Computed values

C6H8Cl6Cu2N4 (space group P-1), -0.8% isotropic strain within the (001) plane / PBEsol+DMFT (remark: not the ground state) / largest screened d-shell local moment in the paramagnetic phase 0.050 Bohr magnetons / largest instantaneous d-shell magnetic moment 0.322 Bohr magnetons / quasiparticle mass renormalisation 1.009
Sn2VSe4Te2 (space group P3m1) / PBEsol+DMFT / largest screened d-shell local moment in the paramagnetic phase 1.024 Bohr magnetons / largest instantaneous d-shell magnetic moment 2.213 Bohr magnetons / quasiparticle mass renormalisation 1.501
NbSe2 (space group R3m) / PBEsol+DMFT / largest screened d-shell local moment in the paramagnetic phase 0.282 Bohr magnetons / largest instantaneous d-shell magnetic moment 1.716 Bohr magnetons / quasiparticle mass renormalisation 1.159
Co5Cu2 (space group Immm) / PBEsol+DMFT / largest screened d-shell local moment in the paramagnetic phase 1.000 Bohr magnetons / largest instantaneous d-shell magnetic moment 1.661 Bohr magnetons / quasiparticle mass renormalisation 2.704
V6Zn2N (space group P4/mmm), at the lattice parameters of Ni6Zn2N / PBEsol+DMFT / largest screened d-shell local moment in the paramagnetic phase 0.215 Bohr magnetons / largest instantaneous d-shell magnetic moment 1.863 Bohr magnetons / quasiparticle mass renormalisation 1.307
ordered LuW0.5Mo0.5 (space group P4mm), -3% isotropic strain within the (100) plane / PBEsol+DMFT / largest screened d-shell local moment in the paramagnetic phase 0.083 Bohr magnetons / largest instantaneous d-shell magnetic moment 1.731 Bohr magnetons / quasiparticle mass renormalisation 1.032
NiCo5Ge3 (space group P6_3/mcm), 4 GPa / PBEsol+DMFT / largest screened d-shell local moment in the paramagnetic phase 0.347 Bohr magnetons / largest instantaneous d-shell magnetic moment 1.447 Bohr magnetons / quasiparticle mass renormalisation 1.581
ordered Ta0.5Nb0.5W3 (space group P4/mmm), +1% isotropic strain within the (001) plane / PBEsol+DMFT / largest screened d-shell local moment in the paramagnetic phase 0.000 Bohr magnetons / largest instantaneous d-shell magnetic moment 1.694 Bohr magnetons / quasiparticle mass renormalisation 1.007
Ta5Rh (space group C2/m) / PBEsol+DMFT / largest screened d-shell local moment in the paramagnetic phase 0.035 Bohr magnetons / largest instantaneous d-shell magnetic moment 1.273 Bohr magnetons / quasiparticle mass renormalisation 1.012
MoRuIrO6 (space group P3m1) / PBEsol+DMFT / largest screened d-shell local moment in the paramagnetic phase 1.807 Bohr magnetons / largest instantaneous d-shell magnetic moment 2.155 Bohr magnetons
NbTe4 (space group P4/mcc) / PBEsol+DMFT / largest screened d-shell local moment in the paramagnetic phase 0.070 Bohr magnetons / largest instantaneous d-shell magnetic moment 1.742 Bohr magnetons / quasiparticle mass renormalisation 1.061
Fe3Pt2Pd5 (space group P4/mmm) / PBEsol+DMFT / largest screened d-shell local moment in the paramagnetic phase 2.862 Bohr magnetons / largest instantaneous d-shell magnetic moment 3.009 Bohr magnetons
TiCo2P2 (space group I4/mmm), at the lattice parameters of ZrCo2P2 / PBEsol+DMFT / largest screened d-shell local moment in the paramagnetic phase 0.266 Bohr magnetons / largest instantaneous d-shell magnetic moment 1.648 Bohr magnetons / quasiparticle mass renormalisation 1.454
MnRhBi3 (space group Cmmm) / PBEsol+DMFT / largest screened d-shell local moment in the paramagnetic phase 4.046 Bohr magnetons / largest instantaneous d-shell magnetic moment 4.117 Bohr magnetons
MnTe2 (space group Cmce), +1.6% biaxial strain parallel to (001), zero out-of-plane strain / PBEsol+DMFT / largest screened d-shell local moment in the paramagnetic phase 3.132 Bohr magnetons / largest instantaneous d-shell magnetic moment 3.359 Bohr magnetons
FeCo4Pd (space group P3m1) / PBEsol+DMFT / largest screened d-shell local moment in the paramagnetic phase 2.053 Bohr magnetons / largest instantaneous d-shell magnetic moment 2.511 Bohr magnetons